Calculated properties

formula & space group & system & theory & remark & density of states within about 0.2 eV of the Fermi level [states/eV per atom] \\
\hline
Au3Cu & Pm-3m & (111) surface, 9.2 Å film & PBE+D3 & doubtful: the k-mesh, or the interpolation on it, may be too coarse & 0.235 \\
Ni1 Pd1 Si2(100) & P2$_{1}$, No. 4 & 13.6 Å thick layer & DFT (PBE) & - & 0.365 \\